DFT results

compound  system  theory  remark  shortest interfacial N-La bond, adsorbate N to substrate La [angstrom]  largest change in d(Si–N) from the free to the adsorbed molecule [angstrom]  largest change in d(C–N) from the free to the adsorbed molecule [angstrom]  largest change in d(C–H) from the free to the adsorbed molecule [angstrom]
SiMe3(NMe2) adsorbed on fluorinated hexagonal La2O3(0001), with 15.0 F per nm²  adsorbed as the whole molecule, 0.83 per square nanometre  r²SCAN+rVV10  one of several forms of this termination; the surface is metastable, as it has a lower form  2.76  0.062  0.031  -0.010